First-principles data

| compound | symmetry | method | remark | squared Drude plasma energy (along a) [eV²] | squared Drude plasma energy (along b) [eV²] | squared Drude plasma energy (along c) [eV²] |
|---|---|---|---|---|---|---|
| WAlB | Cmcm | DFT-PBEsol | not checked against measurements | 20.5 | 4.98 | 11.8 |